First-principles data

With r²SCAN+rVV10, we obtain for the ligand transfer F* + MoO2Cl2 → Cl* + MoO2FCl, which hands Cl to a top Zn atom (originally bonded to 4 F and 1 O) on fluorinated wurtzite ZnO (10-10) surface with an F coverage of 11.9 nm⁻² (A = 1.34 nm² per surface cell) (remark: other bonds change too; the surface is metastable, as it has a lower form) a transition-state Bader charge of the reacting Zn atom of 1.38 e, a transition-state Bader charge of the reacting F atom of -0.76 e, a transition-state Bader charge of the reacting Mo atom of 2.60 e and a transition-state Bader charge of the reacting Cl atom of -0.61 e.